Computed values

When the etch step (*O)2SiF2 + HF(g) + MeOH(g) → (*O)SiF3 + *OH + CH3OH(g) (HF breaking the Si-O back bond, with MeOH as the proton's relay) on hydroxylated α-quartz SiO₂(0001) (9.7 geminal silanols/nm²) (1.44 nm² cell) is calculated with transition-state theory on RPBE//r2SCAN+rVV10 (remark: r2SCAN+rVV10 missed its lab check on barriers; a higher saddle may lie on the way; a lower path may exist; this method's largest rise lies between other states), the log10 of the rate constant in s⁻¹ for reaction from the adsorbed state at 25 °C is -25.3, the log10 of the rate constant in s⁻¹ for reaction from the adsorbed state at 250 °C is -9.6 and the log10 of the rate constant in s⁻¹ for reaction from the adsorbed state at 600 °C is -1.2.